We ran vdW-DF2 on substitutional scandium on the calcium site (Sc_Ca) (site 3 of 3) in monoclinic Ca5Ga2N4 (P21/c, monoclinic) (site fraction 1/20) (remark: doubtful: it includes the strain energy of another functional's geometry) and found that its substitutional energy is -0.86 eV.
We ran MS0 on tetragonal KNaLaNbO5 (100) (P4/nmm, tetragonal) (5.8 Å slab) (remark: doubtful: it includes the strain energy of another functional's geometry) and found that its surface energy σ is 0.80 J/m².
When a neutral zirconium-on-aluminum antisite (Zr_Al) (next to 5 Al, 8 Cu and 1 Zr) in monoclinic ZrCu7Al5 (Cm, monoclinic) (calculated in a cell of 26 atoms) is calculated with r²SCAN, the mean density of states in a window of roughly ±0.4 eV centred on E_F is 0.325 states/eV per atom.
When substitutional silver on the palladium site (Ag_Pd) in monoclinic CaMg8Pd4 (C2/m, monoclinic) (site fraction 1/8) is calculated with HSE06 (remark: doubtful: it includes the strain energy of another functional's geometry), the substitutional energy is 1.34 eV.
When Cd substituting for Ca (4-fold site) in Ca5Sn3H (Fmmm) (1 in 20) is calculated with HSE06, the mean density of states in a window of roughly ±0.4 eV centred on E_F is 0.311 states/eV per atom.
When a neutral vacant arsenic site (Va_As) in tetragonal tin arsenide (I4mm, tetragonal) (Sn-rich limit, 32-atom supercell) is calculated with WC (remark: doubtful: it includes the strain energy of another functional's geometry), the E_form is 0.75 eV.
We ran r²SCAN on a (110) film of Ru4CuAl5 (about 9 Å thick ({310} on the underlying cubic axes), with Pt for the outermost Ru) and found that its mean density of states in a window of roughly ±0.2 eV centred on E_F is 0.398 states/eV per atom.
We ran optB86b-vdW on monoclinic AgAu3In (C2/c, monoclinic) (remark: doubtful: it includes the strain energy of another functional's geometry) and found that its ΔE_f is -0.10 eV per atom.
When a lead substitutional (Pb_Si) in cubic silicon (Ia-3, cubic) (site fraction 1/64) is calculated with r2SCANh (remark: doubtful), the theoretical largest energy gap near the Fermi level is 0.312 eV and the theoretical ε(lowest unoccupied) − ε(highest occupied) is 0.312 eV. As measured, undoped Si (BC8, Ia-3) has a band gap of 0.03 eV (direct).
When substitutional lead on the tin site (Pb_Sn) in trigonal Sc2Pt3Sn (P-3m1, trigonal) (site fraction 1/6) is calculated with r²SCAN, the mean density of states in a window of roughly ±0.4 eV centred on E_F is 0.456 states/eV per atom.
When a neutral F interstitial in ScSi2NbO8 (I-4) (48-atom cell, from the pure elements) is calculated with r2SCAN+D3(BJ), the E_form is 1.94 eV.
We ran r²SCAN on Y2HfN3 (P-3m1) and found that its atomic volume is 13.4 Å³/atom.
When monoclinic Rh3Ni7 (100) (C2/m, monoclinic) (12.7 Å slab) is calculated with PBEsol, the surface energy σ is 2.72 J/m².
We ran PBEsol on a neutral vacant chlorine site (Va_Cl) in monoclinic GdH2O2Cl (P21/m, monoclinic) (calculated in a cell of 24 atoms) and found that its net μ_spin per cell is 27 Bohr magnetons and its largest atomic spin magnetic moment is 6.773 Bohr magnetons.
When orthorhombic Ra4TeSH4 (Cmmm, orthorhombic) is calculated with vdW-DF2, the ΔE_f is -1.08 eV per atom.
When tetragonal CaSnS2 (P4/mmm, tetragonal) is calculated with B3PW91, the atomic volume is 24.1 Å³/atom.